Formula; Space group; Theory; Remark; Formation energy from the elements [eV/atom]
hexagonal BaMo₃Se₃; P6₃/m; r2SCAN+D3(BJ)-ATM; doubtful: it includes the strain energy of another functional's geometry; -0.98